Formula & Space group & Functional & Maximum local magnetic moment [μB] & Volume magnetization μ_0M [T] & Absolute spin polarisation at the Fermi level [%] & Energy gain of the FM state over the most stable alternative spin configuration [meV per magnetic atom] \\
\hline
BeCo2Ge & P-6m2 & DFT-r2SCAN & 1.09 & 0.00 & 0.00 & -24 \\